* self-trapped holes (a peroxide at charge +2) in amorphous In-Ga-Zn oxide (In:Ga:Zn = 1:4:1), Fermi level at the conduction band minimum, against the perfect film: HSE06 (relaxed in HSE06) (remark: a learned potential made the glass; not checked against measurements, and a related check on crystals missed) standard deviation over sites at the top of the valence band of the formation energy (charge +2) 0.46 eV